Simulation summary

With r²SCAN+SOC, we obtain for PtPdCdGe2 in I-4m2, No. 119 a computed VBM–CBM gap of 0.00 eV.
With vdW-DF, we obtain for Hf4Ca3SrSb8 in R-3m, No. 166 (at a pressure of 2 GPa) a computed VBM–CBM gap of 0.00 eV.
With GW (G₀W₀@PBE), we obtain for AuRbSe in Cmcm, No. 63 ((001) biaxial strain, ε = +2%) a computed VBM–CBM gap of 2.80 eV.
Calculations on CrLiCs2H6 in P-3m1, No. 164 (ferromagnetic (10-11) planes stacked antiferromagnetically) with DFT-PBEsol yield a computed VBM–CBM gap of 2.30 eV.
With DFT-PBEsol, we obtain for NiPdNa2O4 in P2/m, No. 10 (magnetic ordering: UUD) a computed VBM–CBM gap of 0.00 eV.
Calculations on Mo2CrRuN4 in P3m1 (P3m1 order with 4% unlike pairs) with PBEsol+DMFT yield a computed VBM–CBM gap of 0.00 eV.
With WC, we obtain for MnNb2Te4 in C2/m, No. 12 (magnetic ordering: UUD) a computed VBM–CBM gap of 0.00 eV.
With B3PW91, we obtain for ScK3H2F4 in C2/m, No. 12 a computed VBM–CBM gap of 5.67 eV.
Calculations on CsKS in Pnma (on the lattice of RbKS) with DFT-PBEsol yield a computed VBM–CBM gap of 2.70 eV.
With DFT-PBEsol, we obtain for NbTa7 in Pmmm, No. 47 a computed VBM–CBM gap of 0.00 eV.
With AM05, we obtain for CuBaSO in Pmmm, No. 47 (+1.5% strain along [001], no Poisson relaxation) a computed VBM–CBM gap of 0.00 eV.
With DFT-HSE06, we obtain for AlSrO3 in Pm-3m, No. 221 a computed VBM–CBM gap of 0.00 eV.
Calculations on Ir2Fe in Fmmm, No. 69 with DFT-PBEsol yield a computed VBM–CBM gap of 0.00 eV.
Calculations on RbCsH2Cl4 in I422, No. 97 (at a pressure of 0.5 GPa) with DFT-HSE06 yield a computed VBM–CBM gap of 6.72 eV.
With DFT-HSE06, we obtain for Ni3GeS4 in Fmm2, No. 42 a computed VBM–CBM gap of 0.00 eV.
Calculations on IrTaP in Pnma, No. 62 with BLYP yield a computed VBM–CBM gap of 0.00 eV.
Calculations on TeAsBr in C2/m, No. 12 (at the lattice parameters of TeAsI) with evGW0@r²SCAN yield a computed VBM–CBM gap of 1.31 eV.
With DFT-HSE06, we obtain for Al4CuAg2 in R3m, No. 160 ((0001) biaxial strain, ε_∥ = -3%, ε_⊥ = 0) a computed VBM–CBM gap of 0.00 eV.
Calculations on AgIn2BiSe2 in I-4m2 with DFT-HSE06 yield a computed VBM–CBM gap of 0.00 eV.
Measurements on CaI2 (P-3m1) find a band gap of 6.0 eV. With HSEsol+SOC, we obtain for CaI2 in Pnma a computed VBM–CBM gap of 4.26 eV.
Calculations on Cu4SrBa3O8 in Cm, No. 8 with optPBE-vdW yield a computed VBM–CBM gap of 0.00 eV.
With DFT-PBEsol, we obtain for CuGdSTe in R-3m, No. 166 a computed VBM–CBM gap of 0.50 eV.
With DFT-HSE06, we obtain for SnCuBaF6 in C2, No. 5 a computed VBM–CBM gap of 3.31 eV.
Calculations on WTa3 in Immm, No. 71 (strained +3.6% in shear between [100] and [010]) with DFT-HSE06 yield a computed VBM–CBM gap of 0.00 eV.
With r²SCAN+rVV10+SOC, we obtain for Ni4Ru5Nb3 in Pmmm, No. 47 a computed VBM–CBM gap of 0.00 eV.
With r²SCANh, we obtain for HP1-SiS2 in P21/c a computed VBM–CBM gap of 4.27 eV.
Calculations on GeH3BCl5AsSi in P21/m (at 1 GPa) with r²SCAN+rVV10 yield a computed VBM–CBM gap of 3.00 eV.
With DFT-HSE06, we obtain for LiLuNiPb in F-43m (+1.5% biaxial strain in the (001) plane, other dimensions held) a computed VBM–CBM gap of 0.32 eV.
With GAM, we obtain for V3TiC3 in R3m, No. 160 ((0001) biaxial strain, ε = -3%) a computed VBM–CBM gap of 0.00 eV.
Calculations on C10H10Br2O2 in Cc, No. 9 (at a pressure of 2 GPa) with r²SCAN0 yield a computed VBM–CBM gap of 3.45 eV.
Calculations on TaGeW2Si2 in Amm2, No. 38 (at a pressure of 10 GPa) with HSEsol yield a computed VBM–CBM gap of 0.00 eV.
With HSE06+D3(BJ), we obtain for C4H4I2ZnN2 in Imma, No. 74 (at a pressure of 1.5 GPa) a computed VBM–CBM gap of 2.36 eV.